tetradymite (Bi2Te2S), isolated sheet, 1L nanosheet by PBE+D3(BJ) -> conduction-band effective mass 0.10 m0
β-GaSe, neutral Cu interstitial (Cu_i), 32-atom supercell, Ga-rich conditions by PBE+D3(BJ) -> formation energy E_f 2.01 eV
cubic AgIr3 intermetallic (space group Pm-3m) by LAK -> heat of formation 0.51 eV atom⁻¹
In4AlAs2Sb3 (space group R3m), (11-20) surface, 4.5 Å film by PBE -> electron affinity χ 3.71 eV